According to PBEsol, rhombohedral In3S (space group R-3m) (fixed In3Se cell) has a density of states N(E) averaged over approximately E_F ± 0.2 eV of 0.365 states/eV per atom, a mean Fermi speed of 8.641 10⁵ m/s, a polarization-averaged intraband plasma energy of 5.599 eV, a Drude ħω_p (c-axis component) of 5.875 eV, a (ρλ)_avg over directions of 15.18 10⁻¹⁶ Ω m² and a bulk resistivity × MFP, basal plane of 16.56 10⁻¹⁶ Ω m².
At the HSE06 level, cubic RhRuSnZn (space group F-43m) shows a density of states N(E) averaged over approximately E_F ± 0.2 eV of 0.228 states/eV per atom, a mean Fermi speed of 9.864 10⁵ m/s, a Poisson's ratio (Voigt–Reuss–Hill average) of 0.285, an aggregate compressional wave velocity V_P of 5.565 km/s, a polycrystalline transverse sound velocity of 3.052 km/s and a Debye temperature Θ_D from the average sound velocity of 412.7 K.
At the MS-PBEl level, trigonal Ga2MnNi3 (space group P-3m1) shows a density of states N(E) averaged over approximately E_F ± 0.2 eV of 0.591 states/eV per atom, a spin polarization near E_F of -25.44 % and a maximum local spin moment of 3.702 μ_B.
According to HSE06, MgZrZn (space group P4/nmm) has a density of states N(E) averaged over approximately E_F ± 0.2 eV of 0.494 states/eV per atom.
At the optB88-vdW level, hexagonal CaGaZn (space group P6_3/mmc) shows a density of states N(E) averaged over approximately E_F ± 0.2 eV of 0.438 states/eV per atom.
According to HSE06, trigonal AlGa3N2Sb2 (space group P3m1) has a density of states N(E) averaged over approximately E_F ± 0.2 eV of 0.243 states/eV per atom.
According to r²SCAN+SOC, orthorhombic SnZr5 (space group Cmmm) (remark: doubtful: the average over energy may be far from the value at the Fermi level itself, and can even change the other way) has a density of states N(E) averaged over approximately E_F ± 0.2 eV of 0.990 states/eV per atom.
According to r2SCAN, TaV2SiC4 (space group P3m1) has a density of states N(E) averaged over approximately E_F ± 0.2 eV of 0.582 states/eV per atom.
At the WC level, tetragonal ordered Mg0.25Cd0.75O (space group I4/mmm) shows a density of states N(E) averaged over approximately E_F ± 0.2 eV of 0.098 states/eV per atom.
At the PBEsol+SOC level, tetragonal Ta2VW (space group P4/mmm) shows a density of states N(E) averaged over approximately E_F ± 0.2 eV of 1.258 states/eV per atom and a mean Fermi speed of 4.512 10⁵ m/s.
According to TM, tetragonal ordered MoGe0.2Si0.8 (space group P4/mmm) (remark: doubtful) has a density of states N(E) averaged over approximately E_F ± 0.2 eV of 1.073 states/eV per atom.
At the PBEsol level, monoclinic Cu2O4PbZn (space group C2/m) (fixed Cu2ZnSnO4 cell) shows a density of states N(E) averaged over approximately E_F ± 0.2 eV of 0.323 states/eV per atom.
According to LDA (VWN), tetragonal AlCuMo2 (space group I4/mmm) has a density of states N(E) averaged over approximately E_F ± 0.2 eV of 0.556 states/eV per atom and a mean Fermi speed of 5.215 10⁵ m/s.
At the r²SCAN+SOC level, trigonal Cd5Cu (space group P-3m1) shows a density of states N(E) averaged over approximately E_F ± 0.2 eV of 0.281 states/eV per atom.
According to HISS, tetragonal CaLa2NPt (space group P4/mmm) has a density of states N(E) averaged over approximately E_F ± 0.2 eV of 0.691 states/eV per atom.
According to PBEsol, tetragonal Al2Co4ScTi (space group P4/mmm) has a density of states N(E) averaged over approximately E_F ± 0.2 eV of 0.693 states/eV per atom, a spin polarization near E_F of 17.51 % and a maximum local spin moment of 0.110 μ_B.
According to r2SCAN, orthorhombic PtTa (space group Cmcm) (-1.5% equibiaxial strain in (010)) has a density of states N(E) averaged over approximately E_F ± 0.2 eV of 0.799 states/eV per atom, a mean Fermi speed of 3.731 10⁵ m/s, an elastic strain energy of 10.28 meV per atom and a ⟨σ_∥⟩ (tension positive) of -6.314 GPa.
According to r2SCAN, rhombohedral CInZr2 (space group R3m) (fixed Nb2InC cell) has a density of states N(E) averaged over approximately E_F ± 0.2 eV of 0.279 states/eV per atom, a mean Fermi speed of 5.324 10⁵ m/s, a polarization-averaged intraband plasma energy of 3.932 eV, a Drude plasma frequency for light polarized in the basal plane of 4.686 eV, a Drude ħω_p (c-axis component) of 1.571 eV and a (ρλ)_avg over directions of 20.87 10⁻¹⁶ Ω m².
According to LDA, Ru7Pd (space group Im-3m) (on the lattice of Fe7Pd) has a density of states N(E) averaged over approximately E_F ± 0.2 eV of 1.615 states/eV per atom.
At the HSE06 level, orthorhombic Ir5Pt (space group Cmmm) (+1% equibiaxial strain in (001)) shows a density of states N(E) averaged over approximately E_F ± 0.2 eV of 0.822 states/eV per atom, an elastic strain energy of 5.475 meV per atom and a ⟨σ_∥⟩ (tension positive) of 6.017 GPa.
At the TASK level, orthorhombic C5Si3 (space group Amm2) shows a density of states N(E) averaged over approximately E_F ± 0.2 eV of 0.031 states/eV per atom.
At the HSE06 level, trigonal MoSe6TaTi (space group P3m1) shows a density of states N(E) averaged over approximately E_F ± 0.2 eV of 0.352 states/eV per atom.
According to r2SCAN, tetragonal AuHfIn (space group P4/nmm) has a density of states N(E) averaged over approximately E_F ± 0.2 eV of 0.331 states/eV per atom and a ΔE (vs. F-43m phase) of 154.3 meV per atom.
At the BEEF-vdW level, NiB (space group Cmcm) shows a density of states N(E) averaged over approximately E_F ± 0.2 eV of 0.308 states/eV per atom and a mean Fermi speed of 4.340 10⁵ m/s.